Simulation summary

| Formula | Symmetry | Functional | Volume [Å³/atom] |
|---|---|---|---|
| F₆GeOS₂ | P1 | r2SCAN+D4 | 16.0 |
| B₄CrDy | Pbam | r2SCAN+rVV10 | 9.7 |